Computed values

| Compound | Space group | System | Method | Remark | Fermi-contact hyperfine coupling a for silicon-29 [MHz] | ²⁹Si dipolar hyperfine coupling T (A∥ = a_iso + 2T) [MHz] |
|---|---|---|---|---|---|---|
| silicon | - | pair made of S on a lattice site and a vacancy, charge +1, spin 1/2, about Cs symmetry, nucleus: Si with 4 Si at 2.34 to 2.38 Å, 5.91 Å from the atom with the most spin, mean of 2 alike | PBEsol on HSE06 geometries | the isotropic part lacks core polarization | -16.5 | -3.53 |
| 4H-silicon carbide | - | pair made of a P atom occupying a Si lattice site and a C vacancy, 4H polytype, charge +2, spin 1/2, on the quasi-cubic site of C and the quasi-cubic site of Si, about C3v symmetry, nucleus: Si with 3 C at 1.85 to 1.86 Å, 3.25 Å from the atom with the most spin, mean of 3 alike | HSE06 | the isotropic part lacks core polarization | -42.3 | -7.31 |
| β-silicon nitride | - | P atom occupying a Si lattice site, charge -2, spin 1/2, about C1 symmetry, nucleus: Si with 4 N at 1.72 to 1.75 Å, 2.89 Å from the atom with the most spin, mean of 2 alike | DD-PBE0 on HSE06 geometries | this charge is never the stable one; the isotropic part lacks core polarization | -32.7 | -1.95 |
| α-quartz SiO2 | P3221 | Al on Si's site next to interstitial F, charge +1, spin 1/2, about C1 symmetry, nucleus: Si with 4 O at 1.59 to 1.66 Å, 1.66 Å from the atom with the most spin | HSE06 | a lower, rearranged state exists; HSE06, which gave the structure, may spread the hole too far; the isotropic part lacks core polarization | 23.0 | 0.49 |